Simulation summary

* AlGaN2 (10-10) with a ZrPt3 overlayer: r²SCAN interface energy 1.55 J/m²
* monolayer WSe2 on VN(100): r2SCAN+rVV10 unrelaxed work of separation 0.573 J/m², spacing 3.001 Å, work function of the contact 3.790 eV, change of vacuum level on adding the sheet 0.151 eV
* P63/mmc Ti2AlC(0001) on C2/m In2Ge2O7(110): r2SCAN+rVV10 (remark: this method failed a lab check: work of separation) work of separation 4.26 J/m²
* cubic CdTe (110)/Ruddlesden-Popper Ba2ZrS4 (001) junction: r2SCAN+rVV10 with HSE06 band edges valence offset (film less substrate) 0.72 eV, conduction offset (film less substrate) 0.65 eV
* V2Ga5 on 4H-SiC(000-1): r2SCAN with HSE06 band edges (remark: this method failed its lab check) electron barrier 1.89 eV, hole barrier 1.25 eV
* AlAs0.4375Sb0.5625/In0.5625Ga0.4375As on In0.6875Ga0.3125As(001): HSE06 with spin–orbit coupling electron barrier from the first layer into the second -0.957 eV, hole barrier from the first layer into the second -0.055 eV, calculated first layer's gap 1.511 eV, calculated second layer's gap 0.499 eV
* Fm-3m Ag(111) on P-3m1 ZrS2(0001): r2SCAN+rVV10 (remark: this method failed a lab check: work of separation) work of separation 0.80 J/m²
* Mg in place of Ge at the interface of GaAs on Ge(001), 1.55×10¹⁴ per cm²: r²SCAN energy relative to the main interface site (in place of Ge, in the first atomic layer of Ge) 0.00 eV
* polar orthorhombic hafnia-structured ZrO2 (110) with a Sn (100) overlayer: r2SCAN+rVV10 with HSE06 band edges electron barrier 1.78 eV
* amorphous SiO2/largely crystalline HfO2 with an oxide layer of 75% Al and 25% Pb: r2SCAN with HSE06's opening (remark: a learned potential made the glass) calculated slab gap 4.760 eV
* SrHfO3 (001) with a Ta (110) overlayer: r2SCAN+rVV10 spacing 1.75 Å
* Fd-3m TiW(100) [bcc (100)] on P21/m NbSe3(001): r2SCAN+rVV10 work of separation 3.44 J/m², shortest distance across 2.49 Å, contact potential -0.78 eV
* AlAs0.125P0.75Sb0.125/Ge0.9375Sn0.0625 on Ge(110): HSE06 with spin–orbit coupling (remark: this method failed a lab check: barrier for electrons) electron barrier from the first layer into the second 0.121 eV
* monolayer PtSe2/Cd (0001) interface: r2SCAN+rVV10 unrelaxed work of separation 0.567 J/m², spacing 3.022 Å, work function of the contact 3.892 eV, change of vacuum level on adding the sheet 0.744 eV
* Ni3Ge on InAlAs2(110): r²SCAN interface energy 0.95 J/m²
* R-3m Sb2Te3(0001) on Fd-3m La2Hf2O7(110): r2SCAN+rVV10 work of separation 0.27 J/m², shortest distance across 3.20 Å, interface dipole -0.02 eV
* P63/mmc Ti2AlN(0001) on R-3 La4Ti3O12(01-12): r2SCAN+rVV10 with HSE06 band edges (remark: this method failed a lab check: a barrier's change between two metals on one substrate) electron barrier 0.47 eV, hole barrier 4.03 eV
* cubic CuBr (100)/tetragonal AlInP2 (001) [zincblende (100)] junction, fit 4: HSE (remark: this method missed its lab check) valence offset (film less substrate) 0.29 eV, conduction offset (film less substrate) 0.28 eV
* PbI2 on PtSSe: r2SCAN+rVV10 binding energy 10.62 meV/Å², spacing 3.684 Å, interface dipole -0.064 eV
* AlSb (001) with a LaC2 overlayer: r2SCAN with HSE06 band edges (remark: this method failed its lab check) electron barrier 0.51 eV, hole barrier 1.06 eV
* tetragonal Zr2Ni (110)/monoclinic La2Si2O7 (001) stack: r2SCAN+rVV10 with HSE06 band edges (remark: this method failed a lab check: a barrier's change between two metals on one substrate) electron barrier 2.58 eV, hole barrier 4.37 eV
* Cmcm NaAlF4(010) on Fm-3m GeTe(110): r2SCAN+rVV10 work of separation 0.21 J/m², shortest distance across 3.29 Å, interface dipole -0.06 eV
* Hf(0001) on NaCl(110) (rock salt structure): r2SCAN+rVV10 with HSE06 band edges electron barrier 1.33 eV
* PbBi2Te4/PtSTe van der Waals heterostructure: r2SCAN+rVV10 (remark: unreliable, as it has next to no gap) binding energy 14.55 meV/Å², spacing 3.652 Å, interface dipole 0.091 eV